Computed values

| Compound | Functional | Remark | Result |
|---|---|---|---|
| BiOBr/MoSi$_{2}$N$_{4}$ bilayer | HSE06 with r2SCAN's spin-orbit shift | - | computed bandgap of MoSi$_{2}$N$_{4}$ 2.396 eV; computed bandgap of BiOBr 3.083 eV |
| PtSe$_{2}$/WSi$_{2}$N$_{4}$ bilayer | HSE06 with r2SCAN's spin-orbit shift | - | computed bandgap of WSi$_{2}$N$_{4}$ 2.730 eV; computed bandgap of PtSe$_{2}$ 1.741 eV |
| arsenene/SnSe$_{2}$ bilayer | HSE06 with r2SCAN's spin-orbit shift | - | computed bandgap of SnSe$_{2}$ 1.452 eV; computed bandgap of arsenene 2.117 eV |
| WTeS on MoSTe | HSE06 with r2SCAN's spin-orbit shift | - | computed bandgap of MoSTe 1.490 eV; computed bandgap of WTeS 1.649 eV |
| SnS/ZnPS$_{3}$ bilayer | HSE06 with r2SCAN's spin-orbit shift | - | computed bandgap of ZnPS$_{3}$ 3.430 eV; computed bandgap of SnS 2.126 eV |
| PtSe2 on HfS2 | HSE06 with r2SCAN's spin-orbit shift | - | computed bandgap of HfS$_{2}$ 2.007 eV; computed bandgap of PtSe$_{2}$ 1.741 eV |
| SnS/Cu$_{2}$WS$_{4}$ bilayer | HSE06 with r2SCAN's spin-orbit shift | - | computed bandgap of Cu$_{2}$WS$_{4}$ 2.485 eV; computed bandgap of SnS 2.126 eV |
| WSeTe/WTeSe bilayer | HSE06 with r2SCAN's spin-orbit shift | - | computed bandgap of WTeSe 1.493 eV; computed bandgap of WSeTe 1.493 eV |
| SbI$_{3}$/In2Se3-tet bilayer | HSE06 with r2SCAN's spin-orbit shift | - | computed bandgap of In$_{2}$Se$_{3}$-tet 1.504 eV; computed bandgap of SbI$_{3}$ 2.416 eV |
| SbI$_{3}$/BiOBr bilayer | HSE06 with r2SCAN's spin-orbit shift | - | computed bandgap of BiOBr 3.083 eV; computed bandgap of SbI$_{3}$ 2.416 eV |
| PdSe$_{2}$/WSSe bilayer | HSE06 with r2SCAN's spin-orbit shift | - | computed bandgap of WSSe 1.904 eV; computed bandgap of PdSe$_{2}$ 2.252 eV |
| HfNBr/phosphorene bilayer | HSE06 with r2SCAN's spin-orbit shift | - | computed bandgap of phosphorene 1.554 eV; computed bandgap of HfNBr 2.972 eV |
| ZrS$_{2}$/ZrSSe bilayer | HSE06 with r2SCAN's spin-orbit shift | - | computed bandgap of ZrSSe 1.376 eV; computed bandgap of ZrS$_{2}$ 1.981 eV |
| PtSe$_{2}$/MoS$_{2}$ bilayer | HSE06 with r2SCAN's spin-orbit shift | - | computed bandgap of MoS$_{2}$ 2.074 eV; computed bandgap of PtSe$_{2}$ 1.741 eV |
| HfSeS/MoTe$_{2}$ bilayer | HSE06 with r2SCAN's spin-orbit shift | - | computed bandgap of MoTe$_{2}$ 1.367 eV; computed bandgap of HfSeS 1.411 eV |
| GeH/HfSe$_{2}$ bilayer | HSE06 with r2SCAN's spin-orbit shift | unreliable, as it has next to no gap | computed bandgap of HfSe$_{2}$ 1.132 eV; computed bandgap of GeH 1.952 eV |
| MoSeS/MoTeSe bilayer | HSE06 with r2SCAN's spin-orbit shift | - | computed bandgap of MoTeSe 1.592 eV; computed bandgap of MoSeS 1.938 eV |
| WTeSe/GeSe bilayer | HSE06 with r2SCAN's spin-orbit shift | - | computed bandgap of GeSe 1.819 eV; computed bandgap of WTeSe 1.493 eV |
| PtS$_{2}$/PtTeS bilayer | HSE06 with r2SCAN's spin-orbit shift | - | computed bandgap of PtTeS 1.230 eV; computed bandgap of PtS$_{2}$ 2.621 eV |
| ZnPS$_{3}$/PtSSe bilayer | HSE06 with r2SCAN's spin-orbit shift | - | computed bandgap of PtSSe 2.111 eV; computed bandgap of ZnPS$_{3}$ 3.430 eV |
| MgAl$_{2}$Se$_{4}$/SnS$_{2}$ bilayer | HSE06 with r2SCAN's spin-orbit shift | unreliable, as it has next to no gap | computed bandgap of SnS$_{2}$ 2.457 eV; computed bandgap of MgAl$_{2}$Se$_{4}$ 2.101 eV |
| MoSTe on WSSe | HSE06 with r2SCAN's spin-orbit shift | - | computed bandgap of WSSe 1.904 eV; computed bandgap of MoSTe 1.490 eV |
| MoSe$_{2}$/SiH bilayer | HSE06 with r2SCAN's spin-orbit shift | - | computed bandgap of SiH 2.907 eV; computed bandgap of MoSe$_{2}$ 1.795 eV |
| SnS/WTeS bilayer | HSE06 with r2SCAN's spin-orbit shift | - | computed bandgap of WTeS 1.649 eV; computed bandgap of SnS 2.126 eV |
| MoSSe/HfSSe bilayer | HSE06 with r2SCAN's spin-orbit shift | - | computed bandgap of HfSSe 1.411 eV; computed bandgap of MoSSe 1.938 eV |
| PtSeS on Mo0.75W0.25Te2 | HSE06 with r2SCAN's spin-orbit shift | - | computed bandgap of Mo$_{0.75}$W$_{0.25}$Te$_{2}$ 1.328 eV; computed bandgap of PtSeS 2.111 eV |
| PtTe$_{2}$/HfSe$_{2}$ bilayer | HSE06 with r2SCAN's spin-orbit shift | unreliable, as it has next to no gap | computed bandgap of HfSe$_{2}$ 1.132 eV; computed bandgap of PtTe$_{2}$ 0.646 eV |
| Mo$_{0.75}$W$_{0.25}$Te$_{2}$/PtTe$_{2}$ bilayer | HSE06 with r2SCAN's spin-orbit shift | - | computed bandgap of PtTe$_{2}$ 0.646 eV; computed bandgap of Mo$_{0.75}$W$_{0.25}$Te$_{2}$ 1.328 eV |
| PtSeS on WSTe | HSE06 with r2SCAN's spin-orbit shift | unreliable, as it has next to no gap | computed bandgap of WSTe 1.649 eV; computed bandgap of PtSeS 2.111 eV |
| Mo0.75W0.25S2 on MoSi2N4 | HSE06 with r2SCAN's spin-orbit shift | - | computed bandgap of MoSi$_{2}$N$_{4}$ 2.396 eV; computed bandgap of Mo$_{0.75}$W$_{0.25}$S$_{2}$ 2.064 eV |
| WSi$_{2}$N$_{4}$/Mo$_{0.5}$W$_{0.5}$Se$_{2}$ bilayer | HSE06 with r2SCAN's spin-orbit shift | - | computed bandgap of Mo$_{0.5}$W$_{0.5}$Se$_{2}$ 1.759 eV; computed bandgap of WSi$_{2}$N$_{4}$ 2.730 eV |
| GeH/In2Se3-tet bilayer | HSE06 with r2SCAN's spin-orbit shift | - | computed bandgap of In$_{2}$Se$_{3}$-tet 1.504 eV; computed bandgap of GeH 1.952 eV |